Calculated properties

According to B2GP-PLYP-D3(BJ)//ωB97X-D3(BJ), the gas-phase dissociative electron attachment e⁻ + AsMe3 → AsMe2⁻ + CH3 (remark: not checked against measurements) has a thermodynamic threshold (T = 0 K) of 2.07 eV. At the r2SCAN level, a Zn atom (bonded to 5 O; 1.57 Å from the defect) at an O vacancy (charge +2; the missing O was bonded to 2 In and 2 Zn; nearest metals Zn at 1.6 Å, Zn at 1.9 Å, In at 2.5 Å, In at 2.6 Å and Ga at 3.0 Å) in amorphous InGaZnO4 quenched at 270 K/ps (remark: not checked against measurements; a learned potential made the glass; includes a lasting rearrangement of the glass; without the cell's charged background, about 0.2 eV higher per unit of positive charge; with the core hole its sign may differ) shows an initial-state Zn 1s core-level shift (CLS) from the mean Zn binding energy in the defect-free film of 0.31 eV and an initial-state Zn 1s core-level binding energy shift relative to the same atom in the defect-free structure of 0.04 eV. At the rev-vdW-DF2 level, Al(CH3)3Br* + MoO2Br* → Al(CH3)2Br* + MoO2(CH3)Br* on Mo(321) (remark: this method puts whole depositions too far uphill) shows a ΔE of reaction with adsorbates at infinite separation of -0.85 eV. At the harmonic transition-state theory on rev-vdW-DF2 level, the surface reaction SiCl2N(C(CH3)(NCH(CH3)2))(CH(CH3)2)(ads) → iPr-amd(ads) + SiCl2(ads) on the Co/Si termination of CoSi2(110) (iPr-amd: N,N'-diisopropylacetamidinate) (remark: this method missed its lab check on barriers) shows a log10 of the forward rate coefficient in s⁻¹ at 200 °C of 9.9, a log10 of the forward rate coefficient in s⁻¹ at 300 °C of 10.5, a log10 of the forward rate coefficient in s⁻¹ at 400 °C of 11.0 and a log10 of the site-normalized backward rate constant in s⁻¹ at unit coverages, 300 °C of 5.4. According to harmonic transition-state theory on r2SCAN+rVV10//rev-vdW-DF2, the elementary step SiH2Br* + * → SiHBr* + H* on tetragonal WSi2(112) with Si termination (remark: the same calculation in rev-vdW-DF2 missed its lab check on barriers; the surface itself rearranges) has a log10 of the forward rate coefficient in s⁻¹ at 200 °C of 6.4, a log10 of the forward rate coefficient in s⁻¹ at 300 °C of 7.4, a log10 of the forward rate coefficient in s⁻¹ at 400 °C of 8.1 and a log10 of the site-normalized backward rate constant in s⁻¹ at unit coverages, 300 °C of 3.1. According to PBEsol on r2SCAN geometries, Ag at an Ru site in a-Ru80P20 (sample mean, one value per site) (remark: not checked against measurements; a learned potential made the glass; sites were chosen for an easy hop of the host's atom) has a dopant–vacancy pair binding energy, adjacent Ru vacancy, positive if attractive of 0.43 eV and an Em (hop into adjacent Ru vacancy) of 0.66 eV. According to transition-state theory with Eckart tunneling on ωB97M-V//ωB97X-D3(BJ), BCl3 + SiH4 → BCl2SiH3 + HCl (silylation, gas phase) (remark: not checked against measurements) has a high-pressure-limit log₁₀(reaction efficiency per collision) at 100 °C of -29.7, a high-pressure-limit log₁₀(reaction efficiency per collision) at 200 °C of -24.1, a high-pressure-limit log₁₀(reaction efficiency per collision) at 300 °C of -20.4 and a high-pressure-limit log₁₀(reaction efficiency per collision) at 400 °C of -17.7. According to PBEsol + Landauer transport, 7 O atoms per nm² between two MnP-type NiSi(010) crystals (written bottom/top, parallel close-packed rows) (remark: the same calculation in r2SCAN missed its lab check on sharp joins of pure metals; an idealized interface) has an area-normalized resistance of 2.34 fΩ m², a R̄ of 57.1 % and a Landauer G/A of 0.2440 ×10¹⁵ S/m². According to RPBE ΔSCF on r2SCAN+rVV10 geometries, a B atom (bonded to 3 F, and to N of the surface) of intact adsorbed BF3 on bare (100) face of TiN (adsorption density 0.86 nm⁻²) (remark: not checked against measurements) has a boron 1s core-electron binding energy shift (ΔCEBE) from B bonded to 3 F in gaseous BF3, after addition of the work function of the surface without adsorbate of -5.77 eV. According to transition-state theory with Eckart tunneling on PW6B95-D3(BJ)//ωB97X-D3(BJ), the gas-phase silylation SiH(N(CH3)2)3 + SiH4 → CH3N(CH3)SiH(SiH3)N(CH3)CH3 + HN(CH3)2 (remark: not checked against measurements) has a common logarithm of the high-pressure limiting rate coefficient in cm³ molecule⁻¹ s⁻¹ at 100 °C of -38.5, a common logarithm of the high-pressure limiting rate coefficient in cm³ molecule⁻¹ s⁻¹ at 200 °C of -33.2, a common logarithm of the high-pressure limiting rate coefficient in cm³ molecule⁻¹ s⁻¹ at 300 °C of -29.7 and a common logarithm of the high-pressure limiting rate coefficient in cm³ molecule⁻¹ s⁻¹ at 400 °C of -27.2. According to LAK on r2SCAN geometries, a Zn atom (neighbours O at 1.88, 1.90 and 1.92 Å; nearest metal Zn at 3.00 Å; 2.13 Å from the defect) at an O vacancy (charge +1; the missing O was bonded to 1 In, 1 Ga and 1 Zn; nearest metals Ga at 1.8 Å, Zn at 2.1 Å, In at 2.4 Å, Zn at 3.3 Å and Zn at 3.8 Å) in a-InGaZnO (In:Ga:Zn = 5:1:6) (remark: a learned potential made the glass; it may ionize in a larger cell; this form is never the stable one in HSE06) has a s-like net spin within the atom's PAW radius of 0.002 electrons, a p-electron spin moment of the atom within its PAW sphere of 0.009 electrons and a d spin density integrated over the atom's PAW sphere of 0.011 electrons. According to r2SCAN + spin-orbit coupling + Boltzmann transport with a constant mean free path, intermetallic La2Zn17 in #166 (r²SCAN geometry) (remark: the same calculation in r2SCAN missed its lab check) has a 1/(e·abs(mean RH)) at 295 K of 2.08 ×10²² cm⁻³ and a Hall mobility at 295 K normalized to a 1 nm mean free path of 1.38 cm² V⁻¹ s⁻¹. At the harmonic transition-state theory on optB88-vdW//rev-vdW-DF2 level, the dissociation of adsorbed RuO2 into adsorbed RuO and adsorbed O on the Ru/Si-terminated (110) surface of CsCl-type RuSi (remark: the same calculation in rev-vdW-DF2 missed its lab check on barriers; the surface itself rearranges; the barrier may be too low, as DFT didn't follow the whole path; the barrier may be far too high, as the path may not begin at the reactant's lowest pose) shows a log10 of the forward rate coefficient in s⁻¹ at 200 °C of -6.1, a log10 of the forward rate coefficient in s⁻¹ at 300 °C of -2.7 and a log10 of the forward rate coefficient in s⁻¹ at 400 °C of -0.3. According to rev-vdW-DF2//r2SCAN+rVV10, SiMe3(NMe2) adsorbed on Ge(100)-(2×1), with one OH and one H on each dimer, and every OH on the same side of the row (coverage 0.78 per nm², intact) (remark: not checked against measurements) has an adsorbate binding energy Eb (more negative = stronger binding) of -0.82 eV. At the HSE06 ΔSCF on r2SCAN geometries level, interstitial Ag in diamond cubic Si in Fd-3m (charge +1, atom: Si with 4 Si at 2.33 to 2.44 Å and 1 Ag at 2.50 Å, 2.5 Å from the defect) (remark: such values missed their lab check; one k-point can split like atoms by about 0.3 eV; the frozen core may make Si's shifts 10 to 20% too large) shows a ΔBE(Si 2p) vs. defect-free bulk of 0.56 eV. At the rev-vdW-DF2 level, the band of the rock of NH2 bonded to Hf and N (mixed with the twist of NH2 bonded to Hf and N; one mode per cell) at the reacting site after the step O-HfCl3* + N2H4 → O-HfCl2(NHNH2)* + HCl (earlier: HfCl4 binds at O-H and loses Cl as HCl) on α-cristobalite SiO2(101) surface with 4.9 single silanol groups per nm² (cell area 1.6 nm²) (remark: such values missed their lab check in r2SCAN+rVV10; the product may have lower forms) shows a vibrational frequency in the harmonic approximation of 576 cm^-1. According to HSE06, Be substituting for Hf (BeHf) in baddeleyite-type hafnia (atoms exchanged with reservoirs of the pure elements) (remark: a hybrid suits this metal reservoir poorly; not checked against measurements) has a formation energy (EF = Eg/2) of 5.58 eV, a most stable charge state with the Fermi level at midgap of -2 e and an E_f(q = -2, EF = E_VBM) of 11.26 eV. According to rev-vdW-DF2, the reaction cyclo[C(C(CH3)2)CHCHC(CH2)CHCH]* + O* → cyclo[C(C(CH2)(CH3))CHCHC(CH2)CHCH]* + OH* on Ru(0001) (remark: not checked against measurements) has a ΔE of reaction with adsorbates at infinite separation of 0.24 eV. According to HSE06, Ge substituting for Se (GeSe) in arsenic selenide in #12 (4i site, CN = 3 (As), d_avg = 2.64 Å, each μ equal to that of the pure element) (remark: a lower state may be missing; not checked against measurements) has a formation energy (EF = Eg/2) of 1.15 eV, a most stable charge state with the Fermi level at midgap of 0.00 e, an E_f(q = 0, EF = E_VBM) of 1.15 eV and an E_f(q = -2, EF = E_VBM) of 2.36 eV. According to r2SCAN+rVV10, HCl adsorbed on hydroxylated α-Al2O3(1-102), with 4.1 terminal OH and 4.1 bridging OH per nm² (coverage 0.82 per nm², reacted: split into Cl (on Al) and H (on O), 1 Cl-H bond opened) has a total Bader charge on the initial adsorbate atoms of -0.22 e and a vacuum energy level shift on adsorption of 0.13 eV. At the ωB97M-V/C-PCM//B3LYP-D4 level, Si–N bond cleavage in the silicon nitride cluster model Si(NH2)2F-NHSiH3 by HF with acetic acid in aqueous solution (3 extra explicit H2O, [preassociated etchant] = 1 M, associative mechanism) (remark: this method missed its lab check; probably overstates the barrier, as another protonated group would leave first; ωB97M-V's Si-N barriers are far below those from measured etch rates) shows a Gibbs free energy barrier at 25 °C (largest rise from the reactants or any preceding minimum, including off-path minima) of 46.3 kJ mol⁻¹ and a log₁₀(k_TST/s⁻¹) per bond (25 °C, [preassociated etchant] = 1 M) of 4.7. At the ωB97M-V//ωB97X-D3(BJ) level, the gas-phase dissociation CoCp(PH3) → CoCp + PH3 (remark: not checked against measurements) shows a D_0 of 1.42 eV. According to r2SCAN, wurtzite Al0.67Sc0.33N with Lu on 16.7% of the cation sites (stress-free, one quasi-random Al24Sc16Lu8N48 cell, uniform polarization reversal through the layered hexagonal structure) (remark: the same calculation in r2SCAN+rVV10 missed its lab check; real films switch at far lower fields) has an intrinsic coercive field from the maximum slope of the switching path, forward of 10.1 MV/cm and an intrinsic coercive field from the maximum slope of the switching path, backward of 10.3 MV/cm. According to r2SCAN+rVV10, one Ar atom on free-standing monolayer 1H-WS2 with two S vacancies, one in each face and as close as they can be (at the transition state for passing through) (remark: bonds of the sheet break open; new bonds form within the sheet; an electronic state is unsure) has a highest harmonic normal-mode frequency of the guest with all host atoms fixed of 312 cm^-1 and a 2nd highest harmonic vibrational frequency of the guest (sheet fixed) of 240 cm^-1. According to ωB97M-V//ωB97X-D3(BJ), gas-phase elimination of the OH⁻ anion from GaF2(OH)⁻ to leave GaF2 (remark: not checked against measurements) has a dissociation energy D_0 of 3.85 eV. According to ωB97M-V//r2SCAN+rVV10, the reaction N-H* + Hf(MeCp)2Me2 → N-Hf(MeCp)2Me* + CH4 (Hf(MeCp)2Me2 = dimethylbis(methylcyclopentadienyl)hafnium) at a full inhibitor layer of acetic acid (bound by AcOH + NH2* → C2H3O2* + NH3; 4.3 per nm²) on amorphous Si3N4, surface groups: 4.3 NH2/nm² + 4.3 NH/nm² (1.16 nm² supercell) (remark: not checked against measurements; its edge-sharing tetrahedra may be unusually reactive; one patch of a glass that a learned potential made; the slab has a lower form) has an ETS relative to the separated reactants of 1.54 eV, an energy barrier with respect to the adsorbed state of 2.62 eV and a shift of the transition-state energy by the inhibitor, inhibited less uninhibited surface, each at its best site of 1.35 eV. According to r2SCAN+rVV10//rev-vdW-DF2, the reaction Al(CH3)3* + RhCl(CO)2* → Al(CH3)3Cl* + Rh(CO)2* on Rh(211) (remark: this method puts whole depositions too far uphill; a pose with a barely broken bond is lower; the slab's lower magnetic state isn't used) has a ΔE of reaction with adsorbates at infinite separation of 0.90 eV. At the r2SCAN level, an In atom (bonded to 6 O at 2.12 to 2.45 Å) in non-crystalline In-Ga oxide of metal composition In:Ga = 3:1 (defect-free, melt-quenched sample 2) (remark: such values missed their lab check, which had only other elements; a learned potential made the glass) shows a ¹¹⁵In NMR quadrupolar coupling parameter C_Q of -150 MHz and a quadrupole asymmetry parameter η of 0.48. According to RPBE, intermetallic Li2PtIn in #216 has an a-axis length of 6.449 Å. According to r2SCAN-D4//PBE0-D3(BJ), the gas-phase reaction Be(OiPr)2 → BeH(OiPr) + Me2CO (remark: not checked against measurements) has a ΔH_298K for the reaction of 185.9 kJ mol⁻¹. At the RPBE on rescaled rev-vdW-DF2 geometries level, O migration toward the interior of θ-CuAl2 at its Al-terminated (001) surface (O overlayer of areal density 9.6 nm⁻² (7 atoms per cell), most weakly held atom penetrating from its optimal site no more than 2.15 Å beneath the surface to its optimal site 2.15 to 5 Å beneath it, remainder left adsorbed) (remark: not checked against measurements; the layer reconstructs the surface, and other reconstructions may be lower; a host atom moved far off its site; a whole plane shifted sideways, so it may depend on the slab's size) shows an overall classical barrier height (ZPE excluded) of 1.10 eV. According to binary-encounter-Bethe (BEB) theory on Hartree-Fock orbitals with an ωB97M-V threshold, gaseous SiCl3(NEtMe) (name: trichloro(ethylmethylamino)silane) (remark: not checked against measurements) has a maximum total electron ionization cross section σ_max of 21.2 Å² and an energy of the electron-impact ionisation cross-section maximum of 74 eV.